Simulation summary

Crystal; Space group; System; Method; Remark; Result
ScSi(001) slab; Pnma; film thickness 5.3 Å; TASK; -; near-Fermi-level density of states (DOS, window half-width ≈ 0.2 eV) 0.926 states/eV per atom
In5AsP3Sb; P1; -; GFN1-xTB (tight binding); -; "aggregate compressional wave velocity V_P 4.049 km/s; transverse elastic wave velocity in the polycrystal 1.883 km/s; Debye temperature Θ_D from the average sound velocity 207.7 K"
Y₂SiS(101) slab; I4₁/amd; film thickness 10.1 Å; MS-PBEl; -; work function Φ 3.83 eV
AuAg₅Zn₆; Cmmm; Al_Zn (next to 6 Ag and 2 Au), on 1 of 18 sublattice sites; r²SCAN; doubtful: the k-mesh, or the interpolation on it, may be too coarse; "a-axis lattice constant 4.349 angstrom; unit-cell edge length b 13.07 angstrom; c-axis length 6.563 angstrom"
Ta₂Mn₃Ni; R-3m; -; PET-OMat-S (machine-learned potential); -; average volume per atom 13.0 A^3/atom
Ti₄Nb₄Zn(100) slab; I4/mmm; film thickness 4.7 Å; GGA-PBEsol; -; near-Fermi-level density of states (DOS, window half-width ≈ 0.2 eV) 1.339 states/eV per atom
Al₂NP(11-20) slab; R3m; film thickness 5.2 Å; HSE; -; calculated band-gap energy 1.70 eV
full-Heusler TiNi₂Sn; -; Si_Sn, on 1 of 8 sublattice sites; HSE; -; near-Fermi-level density of states (DOS, window half-width ≈ 0.4 eV) 0.391 states/eV per atom
MnPtTe₄; P2/m; -; PET-OMat-S (machine-learned potential); -; average volume per atom 26.1 A^3/atom
K₃Ag₂F₇; Ccce; Cu_Ag, on 1 of 4 sublattice sites; GGA-PBEsol; doubtful; "total spin magnetic moment of the cell 0.742 μB; largest local magnetic moment (spin contribution) 0.720 μB"
MgAu₂F₈; C2/m; S_F (site 1 of 3), on 1 of 24 sublattice sites; r2SCAN+D4; doubtful: it includes the strain energy of another functional's geometry; energy of substitution 3.66 eV
CoPtCu₂(110) slab; P4mm; film thickness 7.5 Å; GGA-PBEsol; -; work function Φ 5.05 eV
LiPdH; P4/mmm; -; WC; -; near-Fermi-level density of states (DOS, window half-width ≈ 0.2 eV) 0.144 states/eV per atom
Zr₄CuSe₄S₄(001) slab; F-43m; film thickness 10.4 Å; LDA; -; calculated band-gap energy 0.00 eV
MgZr₆Sn; P-6m2; Hf_Zr (site 1 of 2), on 1 of 18 sublattice sites; N12; -; near-Fermi-level density of states (DOS, window half-width ≈ 0.4 eV) 0.957 states/eV per atom
TiPd₂Zn; I4/mmm; -; PET-MAD-S 1.6 (machine-learned potential); -; E_form -0.62 eV per atom
Fe₄PtNi₃; R3m; -; PET-OMat-S (machine-learned potential); -; "Hill-averaged shear modulus G_H 66.59 GPa; Young's modulus (Voigt–Reuss–Hill average) 179.3 GPa; elastic stiffness coefficient c11 337.0 GPa; elastic stiffness coefficient c12 144.2 GPa; elastic stiffness coefficient c13 108.3 GPa; elastic stiffness coefficient c33 355.8 GPa"
CaAu₂Al(100) slab; Pnma; film thickness 11.2 Å; r²SCAN; -; work function Φ 4.25 eV
Pb₁₀TeSSe₈; P-1; -; GFN1-xTB (tight binding); -; "transverse elastic wave velocity in the polycrystal 2.192 km/s; Debye temperature Θ_D from the average sound velocity 245.8 K"
BaCaTe₄(100) slab; P4/nbm; film thickness 10.3 Å; N12; doubtful: it includes the strain energy of another functional's geometry; surface energy per unit area 0.36 J/m2
ScIrCoIn; F-43m; (110) surface, 6.7 Å film; HSE; doubtful: it includes the strain energy of another functional's geometry; surface energy per unit area 1.90 J/m2
Sc₅Ru₄Ga(101) slab; P4/mmm; film thickness 9.4 Å; HISS; -; work function Φ 3.60 eV
GdCuO2; P63/mmc; Sc substituting for Gd, 1 in 8; r²SCAN; -; "total spin magnetic moment of the cell 49 μB; largest local magnetic moment (spin contribution) 6.911 μB"
MgLa2Y; I-4m2; (100) surface, 7.4 Å film; HSE; -; calculated band-gap energy 0.00 eV